First-principles data

β-Si3N4(0001) with 6.0 Cl and 6.0 NH per nm², surface N atom (bonded to 3 Si; 3.2 Å below the surface's top heavy atom; one of 12 alike) / r2SCAN+rVV10 / N–Si bond length: 1.73 angstrom